With HSE06, we obtain for Mg2Ga3 [R-3m] a D(E) averaged from about 0.2 eV below to about 0.2 eV above EF of 0.322 states/eV per atom.